According to MACE-MPA-0 (machine-learned potential), a neutral S vacancy (site 4 of 6) in CdZn5S6 (space group Cm) (48-atom cell, chemical potentials of the pure elements) has a formation energy of 3.50 eV.